{"formula": "Ru₃SrBa₂O₉", "sg": "R3̄m", "xc": "r2SCAN", "remark": "doubtful: the cell and its end members may not have kept one structure", "excess enthalpy over a mechanical mixture of R3̄m BaRuO₃ and R3̄m SrRuO₃ [meV/atom]": 3.716}
{"formula": "Ru₃Sr₂BaO₉", "sg": "R3m", "xc": "r2SCAN", "remark": "doubtful: the cell and its end members may not have kept one structure", "excess enthalpy over a mechanical mixture of R3̄m BaRuO₃ and R3̄m SrRuO₃ [meV/atom]": 3.909}